When a layer of atomic N on the Rh(100) surface (10.4 N atoms/nm²) is calculated with r2SCAN+rVV10 on rescaled rev-vdW-DF2 geometries (remark: the same calculation in rev-vdW-DF2 missed its lab check on pure metals; metastable, as a structure with two adatoms bonded lies lower), the mean adsorption energy per N atom (N taken from gaseous NH3 minus 3/2 H2, negative if exothermic) is 0.90 eV. We ran RPBE on rescaled rev-vdW-DF2 geometries on stepped Mo(321) carrying a layer of N atoms (N coverage of 5.4 atoms/nm²) (remark: the same calculation in rev-vdW-DF2 missed its lab check on pure metals) and found that its mean adsorption energy per N atom (N taken from gaseous NH3 minus 3/2 H2, negative if exothermic) is -0.58 eV. We ran rev-vdW-DF2 on a layer of N atoms adsorbed on the (210) surface of TiSi terminated by Si and Ti (axes b < c < a, 10.3 N atoms/nm²) (remark: this method missed its lab check on pure metals; the layer reconstructs the surface, and other reconstructions may be lower; metastable, as a structure with one of the layer's atoms under the surface lies lower) and found that its mean adsorption energy per N atom (N taken from gaseous NH3 minus 3/2 H2, negative if exothermic) is -0.22 eV.